DFT results

PdSn(10-10) slab (P6_3/mmc), 14.1 Å thick film by r²SCAN+rVV10 → theoretical energy gap 0.0 eV; vs observed: bulk PdSn (B31, Pnma): band gap 0 eV (a metal, no gap)
Sc4ZnC2Bi(11-20) slab (P-6m2), 8.4 Å thick film by TASK → work function φ 2.1 eV
NbFeNiGa (I-4m2), Pt substituting for Fe (Pt_Fe), 1 out of 8 by GGA-PBEsol → lattice parameter a 3.867 angstrom, c-axis length 6.921 angstrom, average bond length at the dopant site (12 nearest neighbors) 2.696 angstrom, ΔV/V (per-atom volumes) 1.636 %
Cs2K2CdAs2 (R-3m) by r²SCAN → average volume per atom 44 Å3/atom